formula	symmetry	system	method	remark	result
(101) face of α-cristobalite (SiO2) bearing 4.9 single silanols (≡Si–OH) per square nanometre	-	reaction O-Al(NMe2)2* + H2O → O-Al(NMe2)(OH)* + HNMe2 (co-reactant's ligand exchange; following O-H* + Al(NMe2)3 → O-Al(NMe2)2* + HNMe2; the grafted Al is bonded to one O and one OH of the surface), in-plane supercell area of 1.63 nm²	r2SCAN+rVV10	includes a rearrangement of the surface	zero-point correction to the adsorption energy before reaction 0.09 eV
rutile TiO2	P42/mnm	Pd on Ti's site, charge +2, spin 1, about Cs symmetry, nucleus: O with 3 Ti at 1.93 to 2.10 Å, 2.69 Å from the atom with the most spin	HSE06 hybrid DFT	a lower, rearranged state exists	principal ¹⁷O hyperfine value (smallest in size) -0.15 MHz; principal ¹⁷O hyperfine value (middle in size) -9.54 MHz; principal ¹⁷O hyperfine value (largest in size) -10.4 MHz; core-polarization part of the isotropic ¹⁷O hyperfine coupling 5.29 MHz
TiAl	P4/mmm	Br trapped at a vacancy of Ti, Br next to 4 Ti and 8 Al, including the vacancy's formation, Br taken from HBr with release of H2, removed Ti referred to the pure element	r2SCAN meta-GGA	not checked against measurements; run without spin, though r2SCAN would give the crystal moments	solution energy (without zero-point energy) 2.86 eV; solution energy (with zero-point energy) 2.85 eV
Hf–O bond cleavage of the Hf(OH)3–OTi(OH)3 cluster (a doped/mixed HfO2 model) by HF plus H3O⁺ in water	-	3 more waters included explicitly, 1 mol dm⁻³ etchant with its components already associated, metal first takes up the new ligand	LC-ωPBE-D3(BJ)/SMD//B3LYP-D4	this method missed its lab check; the metal has fewer neighbors than in many solids, so may react far more easily than its film; the metal may hold too few waters; ωB97M-V's barriers on metals are below measured ones; forms with a further bridge, which can be much lower, were left out	log10 of the Eyring rate per bond in s⁻¹ (25 °C, 1 mol/L of preassociated etchant) 0.0